| crystal | symmetry | system | functional | remark | result |
|---|---|---|---|---|---|
| AlH(CH₃)₂ + TaF₅ → AlH(CH₃)₂F + TaF₄ reaction with all species adsorbed on Al-terminated Al₃Ta(110) | - | - | harmonic transition-state theory on r2SCAN+rVV10//rev-vdW-DF2 | the same calculation in rev-vdW-DF2 missed its lab check on barriers | log10(k_f/s⁻¹) at 200 °C, per site at unit coverages 5.2; log10(k_f/s⁻¹) at 300 °C, per site at unit coverages 6.7; log10(k_f/s⁻¹) at 400 °C, per site at unit coverages 7.7; log10 k_b (s⁻¹ per site, unit coverages) at 300 °C 3.4 |
| wurtzite AlN (101̄0) slab model (space group P63mc, 6 cation layers, no substrate) | - | 2×1 slab model with a 31 Å² cross section, 2 NH₃ added to each of its two faces | r2SCAN+rVV10 | not checked against measurements; sensitive to the arrangement of H | absolute vacuum-level difference between the two surfaces 0.00 eV; ionisation energy change ΔIE from the bare film (bulk band-edge reference, two-face average) -0.30 eV |
| 3C-SiC | F-43m | I on C's site | hybrid DFT (HSE06) | a further charge may be stable | highest stable charge state 3 e; lower limit of the stable charge states 0.00 e |
| reaction in which the F⁻ anion in water splits the Si–N bond of SiF-NH at one vertex of a Si₄(NH)₆ cage mimicking silicon nitride (all other vertices bearing H) | - | extra explicit waters: 3, etchant: 1 M, mechanism: associative | r2SCAN-D4/SMD//B3LYP-D4 | this method missed its lab check | G_rel of the reactant complex (RC) at 25 °C, with the infinitely separated reactants set to zero 21.2 kJ mol⁻¹; free energy of the Si–F bond-forming transition state TS1 relative to the isolated reactants at 25 °C 54.4 kJ mol⁻¹; ΔG(INT1, adduct) at 25 °C relative to separated reactants 18.5 kJ mol⁻¹; relative Gibbs energy of TS2 (hydrogen transfer, 25 °C, separated reactants as zero) 29.2 kJ mol⁻¹; ΔG(IM2) relative to isolated reactants (adduct, T = 25 °C) 28.0 kJ mol⁻¹; relative free energy of the product complex (PC) at 25 °C, with the sum of the isolated reactants set to zero -73.0 kJ mol⁻¹ |
| H-terminated Si₀.₅Ge₀.₅(100)-(2×1) (one H per dimer atom) | - | O atom (in C5H3F6O2; bonded to H and C; donating an H bond to O) of reacted hexafluoroacetylacetone (enol) (turned into C5H3F6O2 (with H from the slab, on Si)), adsorbed at a surface density of 0.82 × 10¹⁴ per cm² | r2SCAN ΔSCF on r2SCAN+rVV10 geometries | not checked against measurements; one random arrangement of the alloy; other products may be lower | core-level O 1s binding-energy shift (relative to O bonded to H and C in gaseous Hhfac) -2.29 eV; initial-state part of the O 1s shift (relative to O bonded to H and C in gaseous Hhfac) -1.21 eV; final-state (screening) part of the O 1s shift (relative to O bonded to H and C in gaseous Hhfac) -1.08 eV |
| wurtzite GaN | P63mc | S on N's site next to interstitial F, charge 0, atom: S with 4 Ga at 2.17 to 2.33 Å and 1 F at 2.34 Å, part of the defect | r2SCAN ΔSCF | such values missed their lab check, which had only other elements | S 2p binding energy minus that of sulfur substituting for nitrogen in charge state +1 -0.70 eV; initial-state term of ΔE_B(S 2p) (reference: S on the N site, defect charge +1) -0.67 eV; final-state contribution to the S 2p core-level shift relative to S on the N site in charge state +1 -0.03 eV |
| CCHCHCHCHC adsorbed on the Ir(111) surface | - | - | RPBE//rev-vdW-DF2 | the same calculation in rev-vdW-DF2 missed its lab check | formation energy w.r.t. CH₄(g) + H₂(g) 7.51 eV |
| single gas-phase pair of neutral C and Zn atoms | - | lowest state found, E(AB) − E(A) − E(B) | scalar-relativistic CCSD(T) | not checked against measurements | V(r = 0.4 Å) 735.7 eV; V(r = 0.45 Å) 529.4 eV; V(r = 0.5 Å) 377.8 eV; V(r = 0.6 Å) 200.9 eV; V(r = 0.7 Å) 114.6 eV; V(r = 0.8 Å) 69.38 eV |
| Cl-covered Ge(111) with one adatom bound to each topmost Ge | - | etch step (*Ge)3GeCl + H2O(g) → (*Ge)3Ge(OH) + HCl(g) (H2O replacing Cl), cell area 1.25 nm² | rev-vdW-DF2//r2SCAN+rVV10 | not checked against measurements | E_ads = E(surface + reactant) − E(surface) − E(reactant) -0.11 eV; net energy change from isolated reactants to isolated products 0.52 eV; final-state energy relative to the separated reactants (products still adsorbed) 0.27 eV; energy required to desorb the volatile reaction product 0.26 eV |
| amorphous In₂O₃ (a-In₂O₃) | - | In atom (bonded to 5 O at 2.07 to 2.30 Å), quenched structure 3, no defects | HSE06 on r2SCAN geometries | such values missed their lab check, which had only other elements; a learned potential made the glass; the sign means little, as η is near 1 | quadrupole coupling constant C_Q of ¹¹⁵In -243 MHz |
| YRuSi | Pnma | r²SCAN geometry, b < a < c setting | r2SCAN + SOC | - | average Fermi velocity 2.87 ×10⁵ m/s |
| amorphous phase of InGaZnO₄ (270 K/ps quench) | - | Zn atom (bonded to 5 O; 3.85 Å from the defect) at an O vacancy (charge 0; the missing O was bonded to 2 In and 1 Zn; nearest metals Zn at 1.7 Å, In at 1.8 Å, In at 2.3 Å, Ga at 3.2 Å and Ga at 3.2 Å) | DFT (r2SCAN) | not checked against measurements; a learned potential made the glass; with the core hole its sign may differ | initial-state Zn 1s core-level binding energy shift relative to the Zn average in the defect-free film -0.14 eV; initial-state zinc 1s core-electron binding energy minus that of the same atom without the defect 0.05 eV |
| Ag | Fm3̄m | unsupported 3.08-nm-thick nanosheet with (100) faces, made, 15 monolayers, 300 K, transport along [011], projected onto atomic spheres | DFT (r2SCAN) | - | proportion of the total ballistic conductance G_bal in atomic plane 7, counting from the top 6.9 %; proportion of the total ballistic conductance G_bal in atomic plane 8, counting from the top 6.9 % |
| amorphous 1:3:2 indium-gallium-zinc oxide | - | O atom (bonded to 3 Ga; 2.58 Å from the defect) at interstitial H (charge -1; as H on metal; nearest metals Zn at 1.6 Å, Ga at 1.8 Å, Zn at 2.8 Å, Zn at 2.9 Å and Ga at 2.9 Å) | DFT (r2SCAN) | not checked against measurements; a learned potential made the glass; usually not the lowest form at this charge; without the cell's charged background, about 0.2 eV higher per unit of positive charge; with the core hole its sign may differ | initial-state O 1s core-level binding energy shift relative to the O average in the defect-free film 0.31 eV; initial-state oxygen 1s core-electron binding energy minus that of the same atom without the defect -0.20 eV |
| unsupported 6-cation-layer (010) slab cleaved from ferroelectric o-HfO₂ (Pca21) | - | bulk P along [001], H₂O surface density of 4 per 26 Å² on each of the two faces | HSE06 on r2SCAN+rVV10 geometries | not checked against measurements | excess energy over the bulk monoclinic (P21/c) polymorph and free H₂O molecules at 0 K -113.0 meV per cation; energy of the parent bulk crystal relative to the bulk monoclinic (P21/c) phase 72.4 meV per cation |
| clean (100)-oriented TiN surface | - | reaction Mo(NMe2)4 → C8H23MoN4* + H* (by C-H scission, on the surface's metal atoms; Mo(NMe2)4 = tetrakis(dimethylamido)molybdenum) at a full inhibitor layer of butanethiol (bound by BuSH → C4H9S* + ½ H2; 5.6 per nm²), 10 Pa gas pressure, 1.78 nm² cell | transition-state theory on optB88-vdW//r2SCAN+rVV10 | not checked against measurements; from a constrained structure, not a true saddle; its electronic state is in doubt; the reference layer relaxed to a lower form; with estimated vibrations | activation energy of the reaction from the adsorbed state, from the local Arrhenius slope at 250 °C 6.39 eV; decadic logarithm of the rate coefficient in s⁻¹ for reaction out of the adsorbed state at 250 °C -53.5; log10 of the fraction of impinging molecules that react at 250 °C -65.5 |